Compound	Symmetry	Method	Result
BaNd2In2O7	P42/mnm	r2SCAN meta-GGA	mean Ba on-site force constant 87 N/m; mean Nd on-site force constant 207 N/m; mean In on-site force constant 300 N/m; mean O on-site force constant 148 N/m
rhombohedral CdAlBiTe	R3m	r²SCAN+rVV10	highest lattice vibrational frequency 313 cm⁻¹; maximum longitudinal phonon frequency at the Gamma point 312 cm⁻¹; centroid of the phonon DOS 136 cm⁻¹; Debye temperature from the mean phonon frequency 261 K; largest phonon DOS gap 109 cm⁻¹; zero-point vibrational energy (ZPVE) 25.3 meV atom⁻¹